Computed values

a constant relaxation time in r2SCAN with spin-orbit coupling run on Al1 Cu1 Hg2 Te4 [#82], temperature: 300, doping: 20 finished: CRTA Seebeck coefficient α at a p-type carrier density of 10²⁰ cm⁻³ and 300 K = 99 μV/K